Computed values

orthorhombic ordered Ge₀.₇₅Si₀.₂₅(010) (Pmm2, #25), 19.5 Å film, hydrogen-capped by hybrid DFT (HSE06) -> film thickness t between the outermost non-hydrogen atom centers 17.07 Å, minimum interatomic distance excluding H atoms 2.370 Å
tetragonal strontium rhodium phosphide SrRh₄P₃ (P4/mmm, #123), neutral missing strontium atom (VSr), 32-atom cell by hybrid DFT (HSE06) -> DOS within ~0.4 eV of EF 0.280 states/eV per atom
tetragonal potassium mercury tin selenide K₂HgSnSe₄ (I4̄2m, #121), indium incorporated on the mercury sublattice (InHg), 1 in 4 by mBEEF (remark: doubtful: it includes the strain energy of another functional's geometry) -> energy of substitution -0.1 eV
tetragonal intermetallic VCr₂(001) (I4/mmm, #139), 17.2 Å film by DFT (PBEsol) -> theoretical electronic band gap 0.0 eV